Calculated properties

binary-encounter-Bethe (BEB) theory on G0W0 levels//ωB97X-D3(BJ) predicts that gaseous GeCl3(NCO) (name: trichloro(isocyanato)germane) (remark: this method missed its lab check) has a peak total electron-impact ionization cross section of 16.7 Å².
HSE06 ΔSCF on r2SCAN+rVV10 geometries gives a C atom (in C9H21O3Ti; bonded to 3 H and C; one of 6 alike) of the adsorbed product of the step O-SiMe3* + Ti(OiPr)4 → O-Ti(OiPr)3* + SiMe3(OiPr) (earlier: SiMe3(NMe2) binds at O-H and loses NMe2 as HNMe2) on α-cristobalite SiO2(101) slab with single (Q3) silanols at a coverage of 4.9 nm⁻² (adsorbate coverage of 0.61 per nm²) (remark: its lab check passed, but had no case like this; the product may have lower forms) a core-level C 1s binding energy (from the vacuum level of the adsorbate-free surface, calibrated to one measured line) of 290.27 eV.
DFT (r2SCAN) gives the complex formed by a substitutional Si impurity at the Hf site and a substitutional Zr impurity at the Hf site (Si_{Hf}–Zr_{Hf}) in m-hafnium oxide (q = 0) a Bader charge of O (one atom 1.0 Å from the defect's centre) of -1.51 e, a Bader charge of O (one atom 1.6 Å from the defect's centre) of -1.30 e, a Bader charge of O (one atom 2.7 Å from the defect's centre, the lower in value of 2 sorts there) of -1.47 e, a Bader charge of O (one atom 2.7 Å from the defect's centre, the higher in value of 2 sorts there) of -1.28 e, a Bader charge of O (one atom 2.9 Å from the defect's centre, the lower in value of 2 sorts there) of -1.46 e and a Bader charge of O (one atom 2.9 Å from the defect's centre, the higher in value of 2 sorts there) of -1.31 e.
rev-vdW-DF2 gives the reaction MoH2Cp2* → MoHCp2* + H* on Mo(110) precovered with 4.6 H per nm² (1.75 nm² cell) (remark: this method missed its lab check on clean surfaces' barriers; an adsorbate's ring lies on the surface, and has nearly left its metal) an activation barrier from the adsorbed reactant of 0.11 eV.
HSE06 on r2SCAN geometries predicts that Al substituting for Ge at the 90° Shockley partial in cubic germanium in Fd-3m (Burgers vector 1/6⟨112⟩, line along ⟨110⟩, glide plane (111), core structure: glide set, with the single-period reconstruction, one defect per 16.1 Å of line) (remark: not checked against measurements; an electronic state is unsure) has a most stable charge state (at the core, Fermi level at mid-gap) of -1 e and a most stable charge state (in the bulk, Fermi level at mid-gap) of -1 e.
PBEsol on HSE06 geometries gives the complex formed by a substitutional La impurity at the Hf site and a Si antisite on the Hf site (La_{Hf}–Si_{Hf}) in tetragonal hafnium silicate in I41/amd (charge -2, spin 1/2, about C1 symmetry, nucleus: Si with 3 O at 1.71 to 1.77 Å, part of the defect and with the most spin) a net spin on the atom (in its Voronoi cell) of 0.579 electrons.
LAK on r2SCAN geometries predicts that an O atom (bonded to 3 Ga at 1.82 to 1.91 Å) in gallium zinc oxide (amorphous, 2 Ga per 1 Zn) (no defects, quench #7) (remark: such values missed their lab check; a learned potential made the glass) has a quadrupole coupling C_Q of ¹⁷O of 5.69 MHz.
r2SCAN with a full core hole predicts that an O atom (neighbours Ga at 1.84 Å (which has 4 O), Ga at 1.88 Å (5 O), Ga at 2.07 Å (5 O)) in indium gallium oxide (amorphous, 1 In per 5 Ga) (defect-free, melt-quenched sample 1, broadened by 1 eV, energy scale aligned to the experimental peak of ZnO) (remark: not checked against measurements; a learned potential made the glass) has a peak cross-section of the O K-edge absorption (1st of 4 peaks) of 1.19 Mb, a peak cross-section of the O K-edge absorption (2nd of 4 peaks) of 1.03 Mb, a peak cross-section of the O K-edge absorption (3rd of 4 peaks) of 0.77 Mb and a peak cross-section of the O K-edge absorption (4th of 4 peaks) of 0.47 Mb.
DFT-PBEsol gives grain boundary diffusion of Ta along the Σ5 (210)[001] symmetric tilt grain boundary in fcc Cu (remark: the same calculation in r2SCAN missed its lab check) an activation energy including any defect formation (along [1-20]) of 1.79 eV.
PBE0-D3(BJ)//ωB97X-D3(BJ) predicts that the gas-phase proton-transfer reaction WO(NH2)2F2 + NH3 → WO(NH2)3F + HF (remark: the same calculation in ωB97M-V missed its lab check on transition metals' reaction enthalpies) has a reaction enthalpy at 298 K of 41.9 kJ/mol.
HSE06 on r2SCAN geometries gives a Zn atom (neighbours O at 1.96, 1.99, 2.04 and 2.43 Å; H at 1.60 Å; nearest metal Ga at 2.91 Å; 1.6 Å from the defect) at an O vacancy holding one H (charge -1; as H on metal; the missing O was bonded to 2 In and 2 Zn; nearest metals Zn at 1.7 Å, Zn at 1.9 Å, In at 2.4 Å, Zn at 2.5 Å and Ga at 3.2 Å) in amorphous mixed oxide of indium, gallium and zinc in the atomic proportions 3:1:1 (remark: such values missed their lab check; a learned potential made the glass; it may ionize in a larger cell; metals trap two of the electrons, and in HSE06 such forms are almost never as stable as charge +1; includes a lasting rearrangement of the glass) a quadrupole coupling C_Q of ⁶⁷Zn of 18.9 MHz and a field-gradient asymmetry η of 0.34.
DD-PBE0 on HSE06 geometries predicts that a substitutional Tc impurity at the Al site (Tc_{Al}) in α-alumina (charge +2, spin 1, about C1 symmetry, nucleus: O with 3 Al at 1.91 to 2.07 Å and 1 Tc at 1.99 Å, 1.99 Å from the atom with the most spin) has an isotropic ¹⁷O hyperfine coupling a of -1.56 MHz, an axial ¹⁷O hyperfine coupling b (A∥ = a + 2b) of -3.41 MHz, a quadrupole coupling eQVzz/h of ¹⁷O of 3.34 MHz and a net spin on the atom (in its Voronoi cell) of 0.035 electrons.
DFT (r2SCAN) gives C on O's site next to Sc on Zr's site in monoclinic ZrO2 in P21/c (in its lowest form at each charge) (remark: the pair may not be bound; its two charges lie on unlike sites or axes; not checked against measurements) a transition level above valence band (+1/-3) of 2.58 eV, a pressure coefficient of the transition level's height above the valence band (+1/-3) of 14 meV/GPa and a pressure coefficient of the transition level's depth below the conduction band (+1/-3) of -13 meV/GPa.
rev-vdW-DF2 predicts that the reaction Hf(CH3)2Cp2(g) + SiHCl3(g) + 8 H2(g) → HfSi(s) + 9/2 C2H4(g) + 3 CH4(g) + 3 HCl(g) (remark: this method missed its lab check, putting depositions too far uphill) has an electronic reaction energy of 0.24 eV, a reaction free energy with each gas at 1 bar (200 °C) of 0.08 eV, a reaction free energy with each gas at 1 bar (300 °C) of -0.16 eV and a reaction free energy with each gas at 1 bar (400 °C) of -0.36 eV.
ωB97X-D3(BJ) predicts that the reactant complex of the gas-phase abstraction Cu(hfac)(vtms) + H → Cu(Si(CH2)(CH3)2(CHCH2))(hfac) + H2 (doublet; hfac: hexafluoroacetylacetonate, vtms: vinyltrimethylsilane, SiC5H12) has an entropy at 298 K and 1 bar relative to the separated reactants of -91.3 J/(mol K), a Cu-H distance (additional bond between the two reactants) of 1.52 Å, a Cu-H Mayer bond order (additional bond between the two reactants) of 0.89, a total Hirshfeld charge on the first reactant's atoms of 0.17 e and a net spin population on the first reactant's atoms of 0.78.
rev-vdW-DF2 gives NO on Rh(100) (remark: this method missed its lab check) an adsorption energy (negative if bound) of -2.74 eV and a formation energy (against NH3(g), H2O(g) and H2(g)) of 1.47 eV.
rev-vdW-DF2 predicts that Pnma NiSi(010) ∥ bilayer graphene coincidence interface with B on an Si site (solute coverage of one atom per 1.13 nm², surface unit cells matched 4:21, relative rotation 12.6°, 2.4% and 1% strain on graphene) (remark: not checked against measurements; an idealized interface, with no sites tried inside the graphene) has a segregation energy from a substitutional site in bulk NiSi (negative if bound) (most stable site) of -0.70 eV.
LAK predicts that an O vacancy in an Mo(110)/monoclinic HfO2(010)/Mo(110) stack (interface 2, m-HfO2 side, 4.1 Å from the electrode's surface plane, site bonded to 4 Hf, 9.4×10¹³ /cm²) (remark: one site in one model; only metastable here) has a number of Bader electrons that the electrode gains from the defect of 0.03.
DFT (r2SCAN) gives an O atom (bonded to 3 Ga; 3.00 Å from the defect) at an O vacancy with one H 4.0 Å away (charge +1; as H on metal; the missing O was bonded to 3 Ga; the metals nearest to the vacant site are Ga at 1.7 Å, Ga at 2.1 Å, Ga at 2.4 Å, Ga at 3.0 Å and Ga at 3.4 Å) in gallium zinc oxide (amorphous, 5 Ga per 1 Zn) (remark: such values missed their lab check; a learned potential made the glass; includes a lasting rearrangement of the glass) a quadrupole coupling C_Q of ¹⁷O of 4.41 MHz and a field-gradient asymmetry η of 0.40.
LAK on r2SCAN geometries gives a Ga atom (bonded to 4 O; to 5 O without the defect; 3.56 Å from the defect) at an O vacancy holding one H (charge -1; as H on metal; the missing O was bonded to 2 In and 2 Zn; nearest metals In at 1.6 Å, In at 2.0 Å, Zn at 2.1 Å, Zn at 3.2 Å and Zn at 3.5 Å) in amorphous mixed oxide of indium, gallium and zinc in the atomic proportions 5:1:3 (remark: such values missed their lab check; a learned potential made the glass; metals trap two of the electrons, and in HSE06 such forms are almost never as stable as charge +1) a quadrupole coupling C_Q of ⁷¹Ga of 11.1 MHz.
binary-encounter-Bethe (BEB) theory on G0W0 levels//ωB97X-D3(BJ) gives gaseous Ge(NCO)4 (name: tetrakis(isocyanato)germane) (remark: this method missed its lab check) a peak total electron-impact ionization cross section of 19.9 Å².
DD-r2SCAN predicts that the complex formed by a substitutional P impurity at the Si site and O in an interstitial position (P_{Si}–O_{i}) in beta-silicon nitride (μ_tot(q = +1) = 0 μB, μ_tot(q = 0) = 1 μB, q = 0 in a metastable atomic configuration) (remark: the pair isn't bound at some charges; such values missed their lab check) has a vertical emission energy if radiative (electron capture at charge +1) of 0.82 eV, a vertical photoionization energy (electron release from charge 0) of 4.30 eV, a vertical emission energy if radiative (hole capture at charge 0) of 2.65 eV and a vertical photoionization energy (hole release from charge +1) of 6.13 eV.
RPBE//r2SCAN+rVV10 gives the etch step CF3I(g) → CF3 (near the surface, with no covalent bond to it) + I (on 2 Ni) (CF3I breaking its C-I bond) on clean (100) surface of NiO (periodic surface cell, 1.38 nm² in area) (remark: not checked against measurements; no Hubbard U; other bonds change too) an energy of the same dissociation (from the separated reactants to its lowest product found, which may be bonded otherwise than in the equation) of -0.78 eV.
r2SCAN+rVV10 predicts that Mg_6/TiN(100) (clean surface) (not reacted with the substrate) (remark: this method missed its lab check; a larger cell may hold a lower, longer shape) has an energy of the heaped or upright form less the flat-lying form of 0.59 eV.
B3LYP-D4/C-PCM with no outer waters gives aqueous-phase [Cu(H2P2O7)(H2O)2]− (distorted T-shaped, singlet, ligand bound by 1 phosphoryl O, protonated at phosphoryl O ×2; ligand, in any protonation state: pyrophosphate) a bond length from Cu to the ligand's phosphoryl O of 1.916 Å, a shortest bond length from Cu to water of 1.980 Å and a longest bond length from Cu to water of 2.311 Å.
HISS predicts that a substitutional Sb impurity at the Y site (Sb_{Y}) in cubic yttrium oxide (Y site surrounded by 6 O atoms averaging 2.28 Å away, m_tot(q = 0) = 0 μB, m_tot(q = -1) = 1 μB, q = -1 not in its ground-state configuration) (remark: one charge is never the lowest (negative U); the host also self-traps holes; such values missed their lab check) has an emission width at 0 K (hole capture at charge -1) of 0.50 eV.
PBE0-D3(BJ)/SMD//B3LYP-D4 with 12 explicit outer waters gives the reaction [Ge(C3H2O4)(OH)4]²⁻ + C3H4O4 ⇌ [Ge(C3H2O4)2(OH)2]²⁻ + 2 H2O in aqueous solution (ligand, in any protonation state: malonate) (remark: not checked against measurements, and ωB97M-V/SMD's mean absolute error on binding constants is 2.5 log units; a species often fell apart among outer waters) a log10 of the equilibrium constant at 25 °C of 8.5.
transition-state theory with Eckart tunneling on r2SCAN-D4//ωB97X-D3(BJ) predicts that the gas-phase protolysis Nb(N(CH3)2)5 + CH3OH → Nb(N(CH3)2)4(CH3O) + HN(CH3)2 (remark: the same calculation in ωB97M-V missed its lab check on rates; overstated, as the saddle lies below the reactants) has a log10 of the rate constant in cm³ molecule⁻¹ s⁻¹ (100 °C, high-pressure limit) of -13.9, a log10 of the rate constant in cm³ molecule⁻¹ s⁻¹ (200 °C, high-pressure limit) of -14.2, a log10 of the rate constant in cm³ molecule⁻¹ s⁻¹ (300 °C, high-pressure limit) of -14.4 and a log10 of the rate constant in cm³ molecule⁻¹ s⁻¹ (400 °C, high-pressure limit) of -14.5.
ωB97M-V/C-PCM//B3LYP-D4 predicts that the aqueous cleavage of the Ge-O bond of Ge(GeH3)3-OGeH3 (a cluster model of germanium's native oxide) by F⁻ (associative attack at 1 molar etchant, with 3 more water molecules included explicitly) (remark: this method missed its lab check; rough, as its top isn't a saddle) has a Gibbs energy barrier at 25 °C (largest rise from the reactants or any minimum reached first) of 84.1 kJ/mol and a log10 of the Eyring rate per bond in s⁻¹ (25 °C, 1 mol/L of etchant) of -1.9.
LAK on r2SCAN geometries gives an O atom (neighbours Zn at 1.96 Å (which has 4 O), In at 2.11 Å (5 O), In at 2.20 Å (4 O), In at 2.27 Å (6 O); 2.42 Å from the defect) at an O vacancy with one H 2.6 Å away (charge 0; as H on metal; the missing O was bonded to 3 In; the metals nearest to the vacant site are In at 2.0 Å, In at 2.1 Å, In at 2.3 Å, Zn at 3.3 Å and Zn at 3.3 Å) in indium zinc oxide (amorphous, 5 In per 1 Zn) (remark: not checked against measurements; a learned potential made the glass; it may ionize in a larger cell; this form is never the stable one in HSE06) an isotropic ¹⁷O hyperfine coupling of -98.0 MHz, a principal ¹⁷O hyperfine value (smallest in size) of -85.0 MHz, a principal ¹⁷O hyperfine value (middle in size) of -85.0 MHz and a principal ¹⁷O hyperfine value (largest in size) of -125 MHz.
r2SCAN ΔSCF on r2SCAN+rVV10 geometries gives an N atom (in a molecule with no bond to the surface; bonded to 2 C and Hf; one of 3 alike) of intact adsorbed HfCp(NMe2)3 on Ru(0001) surface with a monolayer of hydrogen adsorbed at fcc hollow sites (adsorbate coverage of 0.99 per nm²) (remark: not checked against measurements; at best metastable, as a reacted form is lower) a core-level N 1s binding-energy shift (relative to N bonded to 2 C and Hf in gaseous HfCp(NMe2)3, a mean over 3 such atoms, after adding the adsorbate-free surface's work function) of -0.63 eV, an initial-state part of the N 1s shift (relative to N bonded to 2 C and Hf in gaseous HfCp(NMe2)3, a mean over 3 such atoms, after adding the adsorbate-free surface's work function) of 0.97 eV and a final-state (screening) part of the N 1s shift (relative to N bonded to 2 C and Hf in gaseous HfCp(NMe2)3, a mean over 3 such atoms, after adding the adsorbate-free surface's work function) of -1.60 eV.
rev-vdW-DF2 predicts that Si2H6(ad) → SiH3SiH2(ad) + H(ad) on RuSi(110) (CsCl prototype, Ru/Si-terminated) with CO precoverage 6.2 nm⁻² (slab area 0.97 × 10⁻¹⁴ cm² per cell) (remark: this method missed its lab check on clean surfaces' barriers; the saddle has no imaginary mode on a rigid slab) has a reverse activation barrier from the separately adsorbed products of 0.93 eV.